monoclinic Ti₂TaNbO₈ (space group Cm), nitrogen at the oxygen position (site 1 of 8), 1 in 32
functional: N12
density of states within about 0.4 eV of the Fermi energy: 0.490 states/eV per atom

HfGa2-type TiAl₂
functional: BEEF-vdW
density of states within about 0.4 eV of the Fermi energy: 0.462 states/eV per atom